Simulation summary

compound, symmetry, system, functional, remark, result
Ti4NbWAl6, C2/m, -, r²SCAN-L, -, N(E) within ~0.4 eV of E_F 0.668 states/eV per atom
FeIr3, P6_3/mmc, -, r²SCAN+SOC, not the ground state, N(E) within ~0.4 eV of E_F 0.931 states/eV per atom; largest atomic spin magnetic moment 3.119 μ_B; maximum absolute site-resolved orbital moment m_orb 0.093 μ_B
RuNi2Al3, P4/mmm, -, LDA, -, N(E) within ~0.4 eV of E_F 0.399 states/eV per atom
ordered YHf0.75Zr0.25Sb, C2/m, -, r2SCAN, -, N(E) within ~0.4 eV of E_F 0.892 states/eV per atom
MgCd2Ge3As6, C2, -, optB86b-vdW, -, N(E) within ~0.4 eV of E_F 0.217 states/eV per atom
Pd6Au2CdAg3, I4mm, -, rev-vdW-DF2, -, N(E) within ~0.4 eV of E_F 0.602 states/eV per atom
ZrNi2B2, I4/mmm, -, vdW-DF, -, N(E) within ~0.4 eV of E_F 0.579 states/eV per atom
gamma′-Co3Al, -, -, r²SCAN+rVV10, -, N(E) within ~0.4 eV of E_F 0.591 states/eV per atom; spin polarisation near the Fermi level -46.06 %; largest atomic spin magnetic moment 1.598 μ_B
SnCd6S3Te4, Cm, on the lattice of SnGe6S3Te4, PBEsol, -, N(E) within ~0.4 eV of E_F 0.171 states/eV per atom
Pt10GaSn, P-1, -, r²SCAN+SOC, -, N(E) within ~0.4 eV of E_F 0.780 states/eV per atom
CoAlSi, P4/nmm, -, LDA, -, N(E) within ~0.4 eV of E_F 0.520 states/eV per atom
LaAgAu3, Imm2, -, r2SCAN, -, N(E) within ~0.4 eV of E_F 0.371 states/eV per atom; maximum zone-centre vibrational frequency of the computational cell 179.0 cm^-1
Ca2AlF8, C2/m, +4.5% shear deformation between [100] and [010], HSE06, -, N(E) within ~0.4 eV of E_F 0.338 states/eV per atom; strain energy per atom 1.664 meV per atom; stress in shear 0.943 GPa
TaVCu6Zn4, I4/mmm, at 5 GPa, PBEsol, -, N(E) within ~0.4 eV of E_F 0.477 states/eV per atom
V2CN, Amm2, -, SOGGA, -, N(E) within ~0.4 eV of E_F 0.446 states/eV per atom
ordered Hf1.5Ti1.5Fe2Ni, I4/mmm, -, AM05, -, N(E) within ~0.4 eV of E_F 0.858 states/eV per atom